First-principles data

RuSb (space group Pnma, orthorhombic); r2SCAN; R at λ = 450 nm 38 %; R at λ = 550 nm 48 %; R at λ = 633 nm 47 %; R at λ = 650 nm 46 %
Ti4CSb2P (space group P-3m1, trigonal); r2SCAN; R at λ = 450 nm 47 %; R at λ = 550 nm 44 %; R at λ = 633 nm 54 %; R at λ = 650 nm 56 %
MgPdAs (space group F-43m, cubic); r2SCAN; R at λ = 450 nm 22 %; R at λ = 550 nm 12 %; R at λ = 633 nm 62 %; R at λ = 650 nm 67 %
Y2TiPt9 (space group P4/mmm, tetragonal); r2SCAN; R at λ = 450 nm 63 %; R at λ = 550 nm 59 %; R at λ = 633 nm 58 %; R at λ = 650 nm 58 %
ScNi2As2 (space group P4/nmm, tetragonal); r2SCAN; R at λ = 450 nm 46 %; R at λ = 550 nm 52 %; R at λ = 633 nm 60 %; R at λ = 650 nm 60 %
V4SiC2 (space group Cmcm, orthorhombic); r2SCAN; R at λ = 450 nm 45 %; R at λ = 550 nm 52 %; R at λ = 633 nm 56 %; R at λ = 650 nm 56 %
La4P3S (space group Cmmm); r2SCAN+rVV10; R at λ = 450 nm 28 %; R at λ = 550 nm 30 %; R at λ = 633 nm 29 %; R at λ = 650 nm 28 %
Sc3Ni (space group Pnma); r2SCAN; R at λ = 450 nm 49 %; R at λ = 550 nm 51 %; R at λ = 633 nm 54 %; R at λ = 650 nm 54 %
MgGa12Al6 (space group R-3); r2SCAN; R at λ = 450 nm 93 %; R at λ = 550 nm 93 %; R at λ = 633 nm 93 %; R at λ = 650 nm 93 %
Ti2Ga3Al4 (space group C2/m, monoclinic); r2SCAN; R at λ = 450 nm 58 %; R at λ = 550 nm 59 %; R at λ = 633 nm 60 %; R at λ = 650 nm 59 %
Y3SnN2 (space group P63/mmc); r2SCAN; R at λ = 450 nm 40 %; R at λ = 550 nm 46 %; R at λ = 633 nm 53 %; R at λ = 650 nm 54 %
Sc2Rh5CuB2 (space group P4/mbm, tetragonal); r2SCAN; R at λ = 450 nm 51 %; R at λ = 550 nm 52 %; R at λ = 633 nm 55 %; R at λ = 650 nm 55 %
NiRh2Ir (space group P4mm); r2SCAN; R at λ = 450 nm 75 %; R at λ = 550 nm 79 %; R at λ = 633 nm 80 %; R at λ = 650 nm 80 %
Hf4C2AsP (space group P-6m2, hexagonal); r2SCAN; R at λ = 450 nm 39 %; R at λ = 550 nm 40 %; R at λ = 633 nm 43 %; R at λ = 650 nm 43 %
CoNi (space group C2/m); r2SCAN; R at λ = 450 nm 67 %; R at λ = 550 nm 69 %; R at λ = 633 nm 69 %; R at λ = 650 nm 69 %
Co2NbIn (space group P4/mmm, tetragonal); r2SCAN; R at λ = 450 nm 54 %; R at λ = 550 nm 51 %; R at λ = 633 nm 53 %; R at λ = 650 nm 53 %
Y3Ni7Ge4 (space group C2/m); r2SCAN; R at λ = 450 nm 48 %; R at λ = 550 nm 53 %; R at λ = 633 nm 54 %; R at λ = 650 nm 55 %
YHfB4 (space group P6/mmm, hexagonal); r2SCAN; R at λ = 450 nm 46 %; R at λ = 550 nm 40 %; R at λ = 633 nm 36 %; R at λ = 650 nm 34 %
ScZr (space group Pmmn, orthorhombic); r2SCAN; R at λ = 450 nm 58 %; R at λ = 550 nm 56 %; R at λ = 633 nm 56 %; R at λ = 650 nm 56 %
La3Rh3Ga (space group Cmcm); r2SCAN; R at λ = 450 nm 50 %; R at λ = 550 nm 51 %; R at λ = 633 nm 52 %; R at λ = 650 nm 53 %
Sr2NiAuIn4 (space group Amm2); r2SCAN; R at λ = 450 nm 56 %; R at λ = 550 nm 57 %; R at λ = 633 nm 53 %; R at λ = 650 nm 52 %
HfNiPtIn (space group F-43m, cubic); r2SCAN; R at λ = 450 nm 42 %; R at λ = 550 nm 40 %; R at λ = 633 nm 45 %; R at λ = 650 nm 44 %
Y2IrSi3 (space group P63/mmc, hexagonal); r2SCAN; R at λ = 450 nm 49 %; R at λ = 550 nm 46 %; R at λ = 633 nm 47 %; R at λ = 650 nm 48 %
ordered IrSn0.25Si0.75 (space group Pm, monoclinic); r2SCAN; R at λ = 450 nm 45 %; R at λ = 550 nm 42 %; R at λ = 633 nm 40 %; R at λ = 650 nm 40 %
V4AuGeN2 (space group P-6m2); r2SCAN; R at λ = 450 nm 50 %; R at λ = 550 nm 59 %; R at λ = 633 nm 60 %; R at λ = 650 nm 60 %
Y2Pd6Sb3 (space group P-62m); r2SCAN; R at λ = 450 nm 48 %; R at λ = 550 nm 54 %; R at λ = 633 nm 55 %; R at λ = 650 nm 56 %
ScRuPtAl (space group F-43m, cubic); r2SCAN; R at λ = 450 nm 39 %; R at λ = 550 nm 40 %; R at λ = 633 nm 54 %; R at λ = 650 nm 55 %
PdPtAuTe4 (space group Imma, orthorhombic); r2SCAN+rVV10; R at λ = 450 nm 51 %; R at λ = 550 nm 47 %; R at λ = 633 nm 49 %; R at λ = 650 nm 50 %
Zr4AuGe (space group P4/mcc); r2SCAN; R at λ = 450 nm 46 %; R at λ = 550 nm 56 %; R at λ = 633 nm 58 %; R at λ = 650 nm 57 %
Zr6PtZn (space group I4/mmm, tetragonal); r2SCAN; R at λ = 450 nm 55 %; R at λ = 550 nm 64 %; R at λ = 633 nm 66 %; R at λ = 650 nm 66 %
ScMgAl (space group P63/mmc, hexagonal); r2SCAN; R at λ = 450 nm 42 %; R at λ = 550 nm 48 %; R at λ = 633 nm 50 %; R at λ = 650 nm 52 %
Sc2Pt2Si (space group C2/c); r2SCAN; R at λ = 450 nm 42 %; R at λ = 550 nm 48 %; R at λ = 633 nm 54 %; R at λ = 650 nm 54 %